Simulation summary

Crystal & Symmetry & System & Theory & Remark & Surface energy [J/m2] \\
\hline
Ti5NbC3 & C2/m & (10-2) surface & r2SCAN meta-GGA & - & 2.02 \\
La3In5O12 & Ia-3d, No. 230 & (110) surface plane & r2SCAN meta-GGA & - & 1.51 \\
brownmillerite Ca2Al2O5 & - & (310) surface plane & r²SCAN+rVV10 & may be polar & 1.84 \\
CsAsSe2 & P21/c & (11-1) surface & r²SCAN+rVV10 & - & 0.29 \\
BaAs3 & C2/m & (201) surface & r²SCAN+rVV10 & - & 0.65 \\
NaCaPt2Ge & C2, No. 5 & (001) surface plane & r2SCAN meta-GGA & - & 0.90 \\
Mg3MoO6 & R-3, No. 148 & (21-34) surface plane & r²SCAN+U & - & 1.21 \\
WCr2 & I4/mmm & (100) surface & r2SCAN meta-GGA & - & 3.11 \\
Eu3HgO & Pm-3m, No. 221 & (221) surface plane & r²SCAN+rVV10 & - & 0.90 \\
LiUNbO6 & P21/c, No. 14 & (100) surface plane & r2SCAN meta-GGA & - & 0.31 \\
MnCo2Ga4 & P4/mmm, No. 123 & (101) surface plane & r2SCAN meta-GGA & - & 1.50 \\
Cr2B & Fddd & (113) surface & r2SCAN meta-GGA & - & 3.31 \\
Ca7Zn24GeO32 & P1, No. 1 & (-111) surface plane & r2SCAN meta-GGA & may be polar & 0.86 \\
Ge8Si15CS48 & P1 & (010) surface & r2SCAN meta-GGA & - & 0.37 \\
Sc6O5 & C2/m, No. 12 & (131) surface plane & r2SCAN meta-GGA & - & 1.07 \\
MgNiSiO4 & Imma, No. 74 & (001) surface plane & r²SCAN+U & - & 1.55 \\
CaGa2B2O7 & Cmcm, No. 63 & (110) surface plane & r2SCAN meta-GGA & - & 0.98 \\
orthorhombic perovskite SrPbO3 & - & (010) surface plane & DFT (PBEsol) & - & 0.95 \\
Pt2ZnIn2 & P-3m1, No. 164 & (10-10) surface plane & r2SCAN meta-GGA & - & 1.15 \\
melilite-type Sr2ZnGe2O7 & - & (110) surface plane & r2SCAN meta-GGA & - & 1.09 \\
Ga8AsP7Se32 & I222, No. 23 & (103) surface plane & r²SCAN+rVV10 & - & 0.31 \\
TaON & C2/m, No. 12 & (100) surface plane & r2SCAN meta-GGA & - & 1.10 \\
TeF4 & P212121, No. 19 & (112) surface plane & r²SCAN+rVV10 & - & 0.30 \\
CuMg2IrO6 & P1, No. 1 & (101) surface plane & r2SCAN meta-GGA & may be polar & 1.08 \\
Sr5CaO6 & C2/m, No. 12 & (131) surface plane & r2SCAN meta-GGA & - & 0.63 \\
Cs2Mg3SnP4 & Cm, No. 8 & (31-1) surface plane & r2SCAN meta-GGA & - & 0.40 \\
SrMg5 & P63/mmc, No. 194 & (10-13) surface plane & r2SCAN meta-GGA & - & 0.70 \\
Al3O3N & R-3m & (11-23) surface & r2SCAN meta-GGA & may be polar & 2.49 \\
In7RhSe20 & P1, No. 1 & (1-10) surface plane & r²SCAN+rVV10 & - & 0.16 \\
MgCd3Te4 & P-43m & (100) surface & r2SCAN meta-GGA & - & 0.36 \\
YPt5 & P6/mmm, No. 191 & (11-20) surface plane & r2SCAN meta-GGA & - & 1.62 \\
Li2Ni3Zn4 & P-3m1, No. 164 & (10-11) surface plane, spin-unpolarized & r2SCAN meta-GGA & - & 1.26 \\